DFT results

- reaction of adsorbed SiH4 with adsorbed bromine to form adsorbed SiH3 and adsorbed HBr on Mo/Si-terminated tetragonal MoSi2(110): optB88-vdW//rev-vdW-DF2 (remark: the same calculation in rev-vdW-DF2 missed its lab check; the top lies below the separated reactants or products) reaction barrier referenced to the separately adsorbed reactants 1.25 eV
- reaction of adsorbed NiCl2 with adsorbed H to form adsorbed NiCl and adsorbed HCl on the Al-terminated (10-11) facet of Ni2Al3: RPBE//rev-vdW-DF2 (remark: the saddle is only one stage's, and another may be higher; DFT didn't follow the whole path) reaction barrier referenced to the separately adsorbed reactants 1.93 eV
- reaction Rh(acac)(cod)* + O* → Rh(acac)* + cyclo[CH(O)CH2CH2CHCHCH2CH2CH]* on Rh(111) precovered with 7.6 O per nm², 1.57 nm² cell, acac: acetylacetonate, cod: 1,5-cyclooctadiene: rev-vdW-DF2 (remark: this method missed its lab check on clean surfaces' barriers; the layer rearranges into a higher form than its reference, and a lower one may exist; the layer has a lower arrangement that the search missed; the barrier may be too high, as the path starts above the reactants' lowest state; the search may have missed a lower arrangement of the layer; the barrier may be too low, as DFT didn't follow the whole path; DFT didn't follow the whole path) reaction barrier referenced to the separately adsorbed reactants 3.82 eV
- the reaction Cu(Cp)* + O* → Cu(cyclo[CCHCHCHCH])* + OH* on Cu(111): optB88-vdW//rev-vdW-DF2 (remark: the same calculation in rev-vdW-DF2 missed its lab check) reaction barrier referenced to the separately adsorbed reactants 1.08 eV
- hydrogen-assisted abstraction MoCl5* + H* → MoCl4* + HCl* on Mo(321) precovered with 10.8 H per nm², surface cell area 1.11 nm²: rev-vdW-DF2 (remark: this method missed its lab check on clean surfaces' barriers; it may split as it lands; the barrier may be far too high, as the path may not begin at the reactant's lowest pose; the layer rearranges into a higher form than its reference, and a lower one may exist; the path's real top is probably higher; only an estimate, as no saddle converged) reaction barrier referenced to the separately adsorbed reactants 2.10 eV
- reaction Ru(C6H6)(chd)* + O* → Ru(cyclo[CH2CHCHCHCHCH])(C6H6)* + OH* on Ru(10-15) precovered with 5.9 O per nm², 1.69 nm² cell, chd: 1,3-cyclohexadiene: r2SCAN+rVV10//rev-vdW-DF2 (remark: the same calculation in rev-vdW-DF2 missed its lab check on clean surfaces' barriers; the layer rearranges into a higher form than its reference, and a lower one may exist; an adsorbate's ring lies on the surface, and has nearly left its metal; the barrier may be far too high, as the path may not begin at the reactant's lowest pose; the search may have missed a lower arrangement of the layer) reaction barrier referenced to the separately adsorbed reactants 1.77 eV
- elementary step cyclo[CCCH2CH2CCCH2CH]* + O* -> cyclo[CCCH2CH2CCCHCH]* + OH* on the Ir(100) surface: r2SCAN+rVV10//rev-vdW-DF2 (remark: the same calculation in rev-vdW-DF2 missed its lab check) reaction barrier referenced to the separately adsorbed reactants 1.04 eV
- Al(CH3)3Cl* + TiCl3* → Al(CH3)2Cl* + Ti(CH3)Cl3* step on the (110) surface of Al3Ti with Al termination: rev-vdW-DF2 (remark: this method missed its lab check; the path's real top is probably higher; only an estimate, as no saddle converged; the top lies below the separated reactants or products) reaction barrier referenced to the separately adsorbed reactants -0.03 eV
- Hf(NH2)Br* + H* -> Hf(NH2)* + HBr* on Hf/N-terminated HfN (100): r2SCAN+rVV10//rev-vdW-DF2 (remark: the same calculation in rev-vdW-DF2 missed its lab check; freeing the products takes more than this barrier; the path's real top is probably higher; probably too high; only an estimate, as no saddle converged; a reactant or product has no intact minimum) reaction barrier referenced to the separately adsorbed reactants 3.75 eV
- the reaction ZrCp2Cl2* + AlCl2* → ZrCp2Cl* + AlCl3* on Al-terminated D023-ZrAl3(110): r2SCAN+rVV10//rev-vdW-DF2 (remark: the same calculation in rev-vdW-DF2 missed its lab check; a lower minimum lies just before the saddle; the top lies below the separated reactants or products) reaction barrier referenced to the separately adsorbed reactants -0.23 eV
- the reaction Cu(dmap)2* + H* → Cu(dmap)* + Hdmap* on Al/Cu-terminated θ-CuAl2(101), Hdmap: 1-dimethylamino-2-propanol, dmap: 1-dimethylamino-2-propoxide: rev-vdW-DF2 (remark: this method missed its lab check; a bond is so stretched that an adsorbate may be little more than its pieces; the barrier may be far too high, as the path may not begin at the reactant's lowest pose; only an estimate, as no saddle converged) reaction barrier referenced to the separately adsorbed reactants 0.75 eV
- elementary step cyclo[C(CHO)CHCHCHCH]* + O* -> cyclo[C(CO)CHCHCHCH]* + OH* on the Pt(111) surface: r2SCAN+rVV10//rev-vdW-DF2 (remark: the same calculation in rev-vdW-DF2 missed its lab check) reaction barrier referenced to the separately adsorbed reactants 1.43 eV
- surface step AlH3I* + Cu* → AlH2I* + CuH* on the Al/Cu-terminated (001) surface of η2-CuAl, indexed with axes b < c < a: optB88-vdW//rev-vdW-DF2 (remark: the same calculation in rev-vdW-DF2 missed its lab check; the saddle is only one stage's, and another may be higher; DFT didn't follow the whole path) reaction barrier referenced to the separately adsorbed reactants 0.75 eV
- elementary step Al(CH3)2Cl* + RuCl4* → Al(CH3)2Cl2* + RuCl3* on Al/Ru-terminated RuAl(110): optB88-vdW//rev-vdW-DF2 (remark: the same calculation in rev-vdW-DF2 missed its lab check; close to its periodic image, so may depend on the cell's size; only an estimate, as no saddle converged; further bonds break past the saddle) reaction barrier referenced to the separately adsorbed reactants 1.47 eV
- elementary step NH3(ads) + Cl(ads) → NH2(ads) + HCl(ads) on C54-TiSi2(131) (Si/Ti termination, axes a < b < c): r2SCAN+rVV10//rev-vdW-DF2 (remark: the same calculation in rev-vdW-DF2 missed its lab check; freeing the products takes more than this barrier; a reactant or product has no intact minimum) reaction barrier referenced to the separately adsorbed reactants 2.34 eV
- surface reaction of adsorbed NH3 with adsorbed Br, giving adsorbed NH2 and HBr, on the mixed Sc/Si-terminated (010) face of ScSi with axes ordered c < a < b: rev-vdW-DF2 (remark: this method missed its lab check; a lower minimum lies just before the saddle) reaction barrier referenced to the separately adsorbed reactants 2.51 eV
- reaction HfF4* + Si* → HfF3* + SiF* on Si-terminated HfSi(210) (axes b < c < a): optB88-vdW//rev-vdW-DF2 (remark: the same calculation in rev-vdW-DF2 missed its lab check; the saddle is only one stage's, and another may be higher; the barrier may be too low, as DFT didn't follow the whole path; DFT didn't follow the whole path) reaction barrier referenced to the separately adsorbed reactants 1.17 eV
- surface reaction Zn(C2H5)2Cl(ads) + WO2Cl(ads) → WO2(C2H5)Cl(ads) + Zn(C2H5)Cl(ads) on W(110): RPBE//rev-vdW-DF2 (remark: a bond is so stretched that an adsorbate may be little more than its pieces; the barrier may be far too high, as the path may not begin at the reactant's lowest pose; the path may not begin at the reactant's pose; only an estimate, as no saddle converged; a reactant or product has no intact minimum) reaction barrier referenced to the separately adsorbed reactants 0.48 eV
- reaction Ta(N(CH3)2)5* + H* → Ta(N(CH3)2)4* + HN(CH3)2* on N-terminated ε-TaN(10-11): rev-vdW-DF2 (remark: this method missed its lab check; the barrier may be far too high, as the path may not begin at the reactant's lowest pose; only an estimate, as no saddle converged) reaction barrier referenced to the separately adsorbed reactants 1.78 eV